DFT results

We ran r2SCAN on Fe$_{6}$Pd$_{5}$Au (space group Immm) and found that its number of 3d electrons per iron atom in filled states is 6.5, its E$_{F}$-referenced center of mass of the occupied Fe 3d partial DOS is -3.18 eV, its number of 4d electrons per palladium atom in filled states is 9.3, its E$_{F}$-referenced center of mass of the occupied Pd 4d partial DOS is -3.51 eV, its number of 5d electrons per gold atom in filled states is 9.6 and its E$_{F}$-referenced center of mass of the occupied Au 5d partial DOS is -5.42 eV.
When Sc4PtZn3 (space group Pmmm) is calculated with r2SCAN, the interband contribution to ε$_{2}$ at 3 eV is 9.5 and the interband contribution to ε$_{2}$ at 5 eV is 10.
We ran r2SCAN on PdP$_{2}$O$_{6}$ (space group C2/c) and found that its mean net atomic charge of Pd from Bader analysis is 1.09 e, its mean net atomic charge of P from Bader analysis is 3.88 e and its mean net atomic charge of O from Bader analysis is -1.47 e.
We ran r2SCAN+rVV10 on CsMo$_{6}$Te$_{7}$ (space group R$\bar{3}$) and found that its number of 5p electrons per cesium atom in filled states is 6.0, its E$_{F}$-referenced center of mass of the occupied Cs 5p partial DOS is -9.08 eV, its number of 4d electrons per molybdenum atom in filled states is 5.3, its E$_{F}$-referenced center of mass of the occupied Mo 4d partial DOS is -2.47 eV, its number of 5s electrons per tellurium atom in filled states is 1.8 and its E$_{F}$-referenced center of mass of the occupied Te 5s partial DOS is -11.39 eV.
When Ca$_{3}$P$_{2}$F (space group C2/c) is calculated with r2SCAN, the hull distance is 73 meV/atom, the cohesive energy is 4.30 eV/atom and the volumetric mass density is 2.50 g/cc.
When Sr2TiRuO6 (space group P4/mmm) is calculated with r2SCAN, the minimum titanium–oxygen bond distance d$_{min}$ is 1.94 Å, the minimum ruthenium–oxygen bond distance d$_{min}$ is 1.96 Å and the minimum strontium–oxygen bond distance d$_{min}$ is 2.75 Å.
When fluorite-type HgF$_{2}$ is calculated with r2SCAN with spin–orbit coupling, the split-off energy Δ$_{so}$ is 0.48 eV, the spin splitting ΔE$_{VB}$ is 0.00 meV, the valence-band spin-splitting constant is 0.00 eV Å, the energy separation of the spin-split conduction bands is 0.00 meV and the SOC-induced spin-splitting parameter α (conduction band) is 0.00 eV Å.
When Zn$_{2}$NiV$_{3}$O$_{8}$ (space group C2) is calculated with r2SCAN+U, the mean net atomic charge of Zn from Bader analysis is 1.35 e, the mean net atomic charge of Ni from Bader analysis is 1.31 e, the mean net atomic charge of V from Bader analysis is 2.03 e and the mean net atomic charge of O from Bader analysis is -1.26 e.
We ran r2SCAN on YRu2Ge2 (space group I4/mmm) and found that its V$_{zz}$ at the Y nucleus is -9.38 ×10²¹ V/m², its asymmetry parameter η of the Y EFG tensor is 0.00, its V$_{zz}$ at the Ru nucleus is 4.53 ×10²¹ V/m², its asymmetry parameter η of the Ru EFG tensor is 0.00, its magnitude of e²qQ/h at the Ru site is 50.4 MHz and its highest zero-field quadrupole resonance frequency of the Ru nuclei is 15.1 MHz.
We ran r2SCAN on CuMoC$_{2}$O$_{4}$NH$_{5}$ (space group P$\bar{1}$) and found that its V$_{zz}$ at the N nucleus is -5.65 ×10²¹ V/m², its asymmetry parameter η of the N EFG tensor is 0.38, its magnitude of e²qQ/h at the N site is 2.79 MHz, its highest zero-field quadrupole resonance frequency of the N nuclei is 2.36 MHz, its V$_{zz}$ at the Cu nucleus is -13.3 ×10²¹ V/m² and its asymmetry parameter η of the Cu EFG tensor is 0.27.
When Mg$_{3}$Pd$_{6}$Pt (space group P2$_{1}$/m) is calculated with r2SCAN, the mean net atomic charge of Mg from Bader analysis is 1.60 e, the mean net atomic charge of Pd from Bader analysis is -0.71 e and the mean net atomic charge of Pt from Bader analysis is -0.53 e.
When Tl$_{3}$WF$_{7}$ (space group R3m) is calculated with r2SCAN+U, the formation energy from the elements is -2.34 eV/atom.
We ran r2SCAN on KSrBiHfO$_{6}$ (space group F$\bar{4}$3m) and found that its calculated direct band gap with SOC is 2.24 eV.
We ran r2SCAN on K2CaMgH6 (space group Fm-3m) and found that its mean net atomic charge of K from Bader analysis is 0.80 e, its mean net atomic charge of Ca from Bader analysis is 1.48 e, its mean net atomic charge of Mg from Bader analysis is 1.67 e and its mean net atomic charge of H from Bader analysis is -0.79 e.
When CrRu$_{5}$Ir$_{6}$ (space group Cmmm) is calculated with r2SCAN, the DOS(E$_{F}$) (with SOC) is 0.90 per eV per atom and the cohesive energy including spin-orbit coupling is 6.10 eV/atom.
We ran r2SCAN on Co3Ni (space group P4/mmm) and found that its net magnetization is 1.57 Bohr magnetons per atom.